Calculated properties

formula & case & method & normal component of the Si kinetic energy after 5.71 fs [eV] & normal component of the Si kinetic energy after 12.06 fs [eV] & normal component of the Si kinetic energy after 18.11 fs [eV] & normal component of the Si kinetic energy after 26.26 fs [eV] & normal component of the Si kinetic energy after 34.95 fs [eV] & normal component of the Si kinetic energy after 45.81 fs [eV] \\
\hline
Si(100)-(2×1), with one NH2 and one H on each dimer, and every NH2 on the same side of the row & recoil ejection of Si from the surface, kick along the outward normal to the Si atom, which has 4 Si-Si bonds to the surface and lies 3.49 Å below the highest atom, 1.18 nm² cell at 0 K, one trajectory after a recoil of 13.48 eV & r2SCAN molecular dynamics & 11.84 & 8.77 & 6.86 & 5.05 & 3.94 & 3.34 \\